r2SCAN meta-GGA gives tetragonal ScMg6Y (space group P4/mmm) a formation energy of -0.1 eV/atom. HSE06 hybrid DFT predicts that cubic MnAl (manganese aluminum) (space group Pm-3m) (-1% biaxial strain in the (111) plane) has a volume of 15 Å³/atom.